Computed values

F-doped amorphous In-Ga-O (one F_O, In:Ga = 1:1), O site, originally CN = 3 with r(O–Ga) = 1.90, 1.92 Å and r(O–In) = 2.24 Å; HISS (remark: a learned potential made the glass; not checked against measurements; one site in one model; one of its charges may have a lower form; may include the glass's own relaxation); (+/−) level's depth below the conduction band minimum -0.38 eV
interstitial H in amorphous Ga2O3, mean over sites; HSE (remark: a learned potential made the glass; not checked against measurements; the RPA puts such levels lower in energy); conduction band minimum minus the (+1/-1) transition level (hydride centers only at charge -1) -0.17 eV
vacant O site in amorphous Ga–Zn oxide (Ga:Zn = 2:1), 3 Ga in the first coordination shell of the O site, averaged over 9 sites; HSE (remark: a learned potential made the glass; not checked against measurements; the RPA puts such levels lower in energy); EC − ε(+2/0) after any downhill hop in each charge state 0.28 eV
F-doped amorphous Ga-Zn-O (one F_O, Ga:Zn = 5:1), 3-fold O site, pre-defect bonds to Ga of 1.84/1.88/1.90 Å; HISS (remark: a learned potential made the glass; not checked against measurements; one site in one model; includes a lasting rearrangement of the glass); (+/−) level's depth below the conduction band minimum 0.34 eV
nitrogen substituting for oxygen in amorphous InGaZnO4 with a low density of 4.75 g/cm³, O site, original bond lengths 1.84 Å (Ga), 2.04 Å (In), 2.11 Å (In); HISS (remark: a learned potential made the glass; not checked against measurements, and a related check on crystals missed; a single hole may be bound too weakly; one site in one model); (+/0) level's depth below the conduction band minimum 0.63 eV; (+/0) level relative to the valence band maximum 2.74 eV
rhombohedral LiNbO3 (space group R3c), Nb-site W; DD-RSH-CAM (remark: spin-orbit coupling matters here, and is left out; less sure for a partly filled d or f shell; a charge may not be stable); (0/−) level's depth below the conduction band minimum 1.08 eV
an O vacancy in amorphous In-Ti oxide (In:Ti = 5:1), mean over sites; HSE (remark: a learned potential made the glass; not checked against measurements; the RPA puts such levels lower in energy; single trapped electrons weren't searched, and may be lower in hybrids; leaves out sites that trap nothing, so probably too deep for the whole film; some of its traps are shallow in r2SCAN, and may ionise in a larger cell); (2+/0) level's depth below the conduction band minimum -0.41 eV; EC − ε(+2/0) after any downhill hop in each charge state -0.51 eV; (+2/0) level depth below EC, both charge states fixed at one site 0.04 eV
O_i in amorphous In2O3, where, in charge state 0, a peroxide bond joins an O with 2.15 and 2.40 Å bonds to In and an O with 2.20, 2.23 and 2.26 Å bonds to In; HSE06 (relaxed in HSE06) (remark: a learned potential made the glass; not checked against measurements, and a related check on crystals missed; the RPA puts such levels lower in energy; one site in one model); (0/2−) level's depth below the conduction band minimum 0.56 eV
interstitial O in non-crystalline In-Ga oxide of metal ratio In:Ga = 3:1, site hosting a peroxo group at defect charge 0, one O having In neighbors at 2.11 and 2.13 Å, its partner In at 2.12 Å and Ga at 2.14 Å; HSE06 (relaxed in HSE06) (remark: a learned potential made the glass; not checked against measurements, and a related check on crystals missed; one site in one model; includes a lasting rearrangement of the glass); (0/−) level's depth below the conduction band minimum 0.62 eV; (−/2−) level's depth below the conduction band minimum 1.05 eV; (0/2−) level relative to the valence band maximum 1.46 eV; (0/−) level relative to the valence band maximum 1.68 eV; (−/2−) level relative to the valence band maximum 1.25 eV
Fe on B's site in free-standing monolayer h-BN; dielectric-dependent range-separated hybrid r2SCAN (remark: the conduction band edge is a weakly bound state; such values missed their lab check); (+/0) level's depth below the conduction band minimum 7.08 eV; (0/−) level's depth below the conduction band minimum 2.81 eV
N on O's site in amorphous In-Ga-Zn oxide (In:Ga:Zn = 1:1:4), at an O site originally bonded to Ga at 1.83 Å, Zn at 1.98 Å, In at 2.05 Å; HSE06 (relaxed in HSE06) (remark: a learned potential made the glass; not checked against measurements, and a related check on crystals missed; one site in one model; includes a lasting rearrangement of the glass); (+/0) level's depth below the conduction band minimum 0.17 eV; (+/−) level relative to the valence band maximum 1.99 eV; (+/0) level relative to the valence band maximum 2.15 eV
interstitial O in amorphous In-Ga-Zn-O with an In:Ga:Zn atomic ratio of 3:1:1, site where the defect of charge 0 relaxes into a peroxide species, one O with Zn and Ga neighbors at 1.97 and 2.04 Å, its partner with In neighbors at 2.09 and 2.19 Å; HSE (remark: a learned potential made the glass; not checked against measurements, and a related check on crystals missed; the RPA puts such levels lower in energy; one site in one model; includes a lasting rearrangement of the glass); (0/2−) level's depth below the conduction band minimum 0.46 eV
interstitial O in amorphous In-Ga-Zn-O with an In:Ga:Zn atomic ratio of 2:1:2, at a site where it rests at charge 0 as a peroxide ion, with O bonded to Ga at 1.93 Å, In at 2.32 Å, In at 2.50 Å, and O bonded to Ga at 1.99 Å, Zn at 2.05 Å; HISS (remark: a learned potential made the glass; not checked against measurements, and a related check on crystals missed; a single hole may be bound too weakly; one site in one model; includes a lasting rearrangement of the glass); (0/−) level's depth below the conduction band minimum 0.46 eV
interstitial O2 molecule in a-InGaZnO of composition In:Ga:Zn = 3:1:2, average over sites adjacent to voids; HSE (remark: a learned potential made the glass; not checked against measurements, and a related check on crystals missed); (0/−) level's depth below the conduction band minimum 0.46 eV
vacant O site in amorphous In–Ta oxide (In:Ta = 5:1), mean value over the sites; r²SCAN (remark: a learned potential made the glass; not checked against measurements; the RPA puts such levels lower in energy; single trapped electrons weren't searched, and may be lower in hybrids; at some sites another trap is over 1 eV lower); (+2/0) level depth below EC, both charge states fixed at one site -0.15 eV
N-doped amorphous Ga-Zn-O (one N_O, Ga:Zn = 1:2), mean value over the sites; HISS (remark: a learned potential made the glass; not checked against measurements, and a related check on crystals missed); (+/−) level's depth below the conduction band minimum 1.65 eV; (+/−) level relative to the valence band maximum 2.02 eV
single F-for-O substitution in an amorphous oxide with cation composition In:Ga:Zn = 1:1:2, O site with In–O bonds of 2.04 and 2.17 Å and Zn–O bonds of 2.07 and 2.10 Å before substitution; r²SCAN (remark: a learned potential made the glass; not checked against measurements; one site in one model; one of its charges may have a lower form; in a larger cell the conduction band may take its electrons); (+/−) level's depth below the conduction band minimum -0.58 eV
a vacancy of W beside an adatom of H in free-standing monolayer 2H-WSe2; rev-vdW-DF2 (remark: such values missed their lab check); (−/2−) level's depth below the conduction band minimum -0.24 eV
wurtzite BeO, Be-site Ta; r2SCAN with HSE06 band edges (remark: spin-orbit coupling matters here, and is left out; less sure for a partly filled d or f shell; a charge may not be stable; an unsure finite-size correction; the host's gap may be too narrow); (3−/4−) level's depth below the conduction band minimum 0.17 eV
interstitial H in amorphous In-Sn-Zn oxide (In:Sn:Zn = 1:1:1), 150-atom sample no. 3; HSE (remark: a learned potential made the glass; not checked against measurements; the RPA puts such levels lower in energy); level depth EC − ε(+1/-1) with each charge at its own most stable site (charge -1 limited to the hydride form) -1.13 eV; depth of the thermodynamic transition level ε(+1/-1) below the CBM, using the most stable site for each charge -0.41 eV
ordered Sc0.125Al0.875N (space group Cm), Al-site Ge, alloy with ordered site occupancy, 2a crystallographic site with 4 adjacent nitrogen atoms, 1.91 Å away on average; HSE (remark: a charge may not be stable; the host's gap may be too narrow; this method missed its lab check); (−/3−) level's depth below the conduction band minimum 0.04 eV
interstitial H in amorphous In-Sn-Zn oxide (In:Sn:Zn = 4:1:1), 150-atom sample no. 5; DD-PBE0 (remark: a learned potential made the glass; not checked against measurements); level depth EC − ε(+1/-1) with each charge at its own most stable site (charge -1 limited to the hydride form) -1.05 eV; depth of the thermodynamic transition level ε(+1/-1) below the CBM, using the most stable site for each charge -0.65 eV
2H-MoS2 (space group P63/mmc), Si on Mo's site; HSE; (−/2−) level's depth below the conduction band minimum 0.57 eV